formula & system & method & remark & ΔRA relative to the clean boundary [fΩ m²] & RA [fΩ m²] & mean electron reflection probability [%] & specific Landauer conductance (per unit area) [×10¹⁵ S/m²] \\
\hline
W substituting for Sc at the Σ11 (113)[11̄0] symmetric tilt grain boundary of L1₂ Al₃Sc & 0.9 solutes per nm² of boundary & r2SCAN + Landauer transport & this method missed its lab check on pure metals' clean boundaries; may not be converged & 0.020 & 1.76 & 50.2 & 0.2849 \\